Calculated properties

tetragonal (P42/nmc) HfO2 with Gd on 12.5% of the cation sites and compensating vacancies on 3.12% of the O sites, clamped to the polar phase's (111) plane at +2% biaxial strain, in its own lowest orientation, one quasi-random Hf28Gd4O62 cell | r2SCAN+rVV10 (remark: not checked against measurements; the tetragonal cell is distorted, and is tetragonal only on average) | mean optical permittivity: 4.63
tetragonal (P42/nmc) HfO₂ with Zr on 50% of the cation sites, the dopants occupying adjacent cation planes in turn, normal to the b axis of the polar phase, unstrained Hf₁₆Zr₁₆O₆₄ supercell | PBEsol (remark: not checked against measurements) | mean optical permittivity: 5.38
tetragonal (P42/nmc) ZrO2 with Ca on 3.12% of the cation sites and Mo on 3.12% of the cation sites, stress-free, one quasi-random Zr30CaMoO64 cell | HSE06 (remark: not checked against measurements) | mean optical permittivity: 4.72
Sm-substituted polar orthorhombic HfO₂ with Sm on 18.8% of cation sites and 4.69% of the O sites vacant to compensate it, no applied stress, one SQS realization with cell contents Hf₂₆Sm₆O₆₁ | r2SCAN+rVV10 (remark: not checked against measurements; the polar phase is strongly distorted) | mean optical permittivity: 4.60
monoclinic P21/c Hf₀.₅Zr₀.₅O₂ with 12.5% of the cation sites substituted by W and 6.25% left vacant for charge compensation, no applied stress, one SQS realization with cell contents Zr₁₄Hf₁₂W₄O₆₄ | r²SCAN (remark: not checked against measurements) | mean optical permittivity: 4.80
Ge-doped t-Hf₀.₅Zr₀.₅O₂ (P42/nmc, 6.25% Ge on cation sites), in-plane lattice fixed to the polar phase's (001) plane at -3% biaxial strain, most stable orientation of this phase, one Hf₁₅Zr₁₅Ge₂O₆₄ special quasirandom structure | LDA (remark: not checked against measurements; the tetragonal cell is distorted, and is tetragonal only on average) | mean optical permittivity: 5.26
tetragonal (P42/nmc) HfO2, clamped to the polar phase's (011) plane at -1% biaxial strain, in its own lowest orientation | PBEsol (remark: not checked against measurements; the tetragonal cell is distorted, and is tetragonal only on average) | mean optical permittivity: 5.12
ZrO₂ (polar orthorhombic, Pca2_1) co-doped with Gd on 3.12% and Sc on 3.12% of cation sites, with charge-compensating vacancies on 1.56% of the O sublattice, no applied stress, one SQS realization with cell contents Zr₃₀GdScO₆₃ | PBEsol (remark: not checked against measurements) | mean optical permittivity: 5.44